DFT results

Q: What does PBEsol give for the band of the symmetric N-H stretch of NH2 bonded to Si (the lower in wavenumber of 2 such; one mode per cell) at the reacting site after the step N-H* + SiMe3(NMe2) → N-SiMe3* + HNMe2 on amorphous Si3N4 with surface NH2 (4.3 nm⁻²) and NH (4.3 nm⁻²) (1.2 nm² supercell) (remark: such values missed their lab check in r2SCAN+rVV10; one small patch, and a learned potential made the glass; the product may have lower forms)?
A: The harmonic wavenumber is 3368 cm-1.

Q: What does r2SCAN+rVV10 give for the band of the antisymmetric deformation of CH3 bonded to Si (2 modes per cell) at the reacting site after the step SiH3CH3(g) → SiH2CH3* + H* (at the two atoms of one dimer (bare Si and bare Si)) on bare Si0.25Ge0.75(001)-2×1 (2.5 nm² supercell) (remark: the product may have lower forms)?
A: The harmonic wavenumber (intensity-weighted mean) is 1439 cm-1 and the harmonic wavenumber with D in place of H is 1038 cm-1.

Q: What does rev-vdW-DF2 give for the band of the symmetric N-H stretch of NH2 bonded to Hf (one mode per cell) at the reacting site after the step O-HfBr3* + NH3 → O-HfBr2(NH2)* + HBr (earlier: HfBr4 binds at O-H and loses Br as HBr) on α-cristobalite SiO2(101) surface with 4.9 single silanol groups per nm² (1.6 nm² supercell) (remark: such values missed their lab check in r2SCAN+rVV10; the product may have lower forms)?
A: The harmonic wavenumber is 3376 cm-1.

Task: estimate the PBEsol result for the band of the symmetric C-H stretch of CH3 bonded to O (one mode per cell) at the reacting site before the step OMe* → O* + CH3* (earlier: OMe is adsorbed alone) on clean Mo(110) surface (1.1 nm² supercell) (remark: such values missed their lab check in r2SCAN+rVV10).
Answer: harmonic wavenumber 2932 cm-1